Computed values

We ran MACE-MPA-0 (machine-learned potential) on Ba2Fe2Rh2BiAs3 [C2] (remark: doubtful: it relaxed to a cell whose proportions differ from the given one's by over 8%) and found that its bulk elastic modulus is 58 GPa.
When BaLaZnNbO6 [P1] is calculated with PBEsol, the bulk elastic modulus is 145 GPa.
We ran HSE12s on Cu2NiAl3 [P4/mmm] and found that its bulk elastic modulus is 134 GPa.
We ran PBEsol on TaPt [Cmcm] and found that its bulk elastic modulus is 258 GPa.
We ran PBEsol on SrLaAuGa [F-43m] and found that its bulk elastic modulus is 54 GPa.
We ran rVV10 on La2IBr5 [Cm] and found that its bulk elastic modulus is 25 GPa.
We ran SevenNet-l3i5 (machine-learned potential) on HfZrTiMnAl3 [P3m1] and found that its bulk elastic modulus is 116 GPa.
We ran PET-MAD-S 1.6 (machine-learned potential) on Mg5S2Se2Te [R3m] and found that its bulk elastic modulus is 48 GPa.
When Ca2Mn3AgGe4 [C222] is calculated with SevenNet-l3i5 (machine-learned potential), the bulk elastic modulus is 60 GPa.
When SrAuZnGa [R3m] is calculated with MACE-MPA-0 (machine-learned potential), the bulk elastic modulus is 46 GPa.
When Y5Ta2O12 [C2/m] is calculated with PBEsol, the bulk elastic modulus is 164 GPa.
When Cs2SiH6 [Fm-3m] is calculated with AM05, the bulk elastic modulus is 15 GPa.